GGA-PBEsol gives Au2La3Mg3Pd [P-62m] a bulk modulus K of 65 GPa.
r²SCAN predicts that the (010) surface of Cu2GeSe2Te [Imm2] (11.9 Å film) has an EA of 4.4 eV.
LDA predicts that a neutral P-site vacancy (site 4 of 4) in BGaIn2P4 [Pm] (cell size N_atoms = 32) (remark: doubtful) has a net spin magnetic moment per cell of 0.000 Bohr magnetons and a max. atomic spin moment ms of 0.000 Bohr magnetons.
r2SCAN+D3(BJ) predicts that AuSb4Te7 [P-3m1] has an a-axis length of 4.252 Å and a unit-cell parameter c of 23.68 Å.